Calculated properties

Q: What does r²SCAN+rVV10 give for the band of the O-H stretch of weakly hydrogen-bonded OH bonded to Si (one mode per cell) at the reacting site before the step O-H* + SiMe3(NMe2) → O-SiMe3* + HNMe2 on α-quartz SiO₂(101̄0) with 7.6 vicinal silanols per nm² (supercell cross-section 1.3 nm²)?
A: The mean length of the stretching bonds is 0.971 Å, the Cartesian force constant between the bond's two atoms (along the bond) is 45.8 eV/Å² and the hydrogen-bond length from H to O is 2.21 Å.

Task: estimate the rev-vdW-DF2 result for the band of the C-C stretch of CH2 bonded to two C (mixed with the bend of CH bonded to two C and Ru; C-C stretch of CH bonded to two C and Ru; one mode per cell) at the reacting site after the step Ru(chd)(CO)3 → Ru(chd)(CO)2* + CO (chd = 1,3-cyclohexadiene) on β-Si3N4(0001) with 6.0 NH2 and 6.0 NH per nm² (1.5 nm² cell) (remark: the product may have lower forms).
Answer: mean length of the stretching bonds 1.516 Å

Q: What does r²SCAN+rVV10 give for the band of the Hf-O stretch of OH bonded to Hf (mixed with the motion of the slab's own bonds; one mode per cell) at the reacting site before the step O-H* + Ru(EtCp)(dmpd) → O-Ru(EtCp)* + Hdmpd (dmpd = 2,4-dimethylpentadienyl) on OH-covered monoclinic HfO₂(1̄11) (2.3 terminal OH nm⁻², 2.3 bridging OH nm⁻²) (supercell cross-section 1.3 nm²)?
A: The mean length of the stretching bonds is 2.037 Å and the Cartesian force constant between the bond's two atoms (along the bond) is 12.6 eV/Å².